First-principles data

formula  symmetry  system  method  result
La3Au4Ge4(121)  Immm, no. 71  top layer Au, then Ge  DFT-r2SCAN  out-of-plane displacement of outer gold atoms (positive away from the slab centre) -0.20 angstrom
LaCoSb2(100)  P4/nmm, no. 129  top layer LaCoSb2, then LaCoSb2  DFT-r2SCAN  out-of-plane displacement of outer cobalt atoms (positive away from the slab centre) -0.26 angstrom; out-of-plane displacement of outer lanthanum atoms (positive away from the slab centre) -0.10 angstrom